Calculations on the neutral tin vacancy (next to 3 Ge and 1 Si) in monoclinic Sn₃Ge₃Si₄ (Cm, monoclinic) (30-atom cell, from the pure elements) with r²SCAN (remark: doubtful: it includes the strain energy of another functional's geometry) yield a formation energy E_f of 2.36 eV.

Calculations on Ga substituting for Si (site 2 of 3) in SiC (Imm2) (1 in 15) with PBE yield an energy of substitution of 0.95 eV.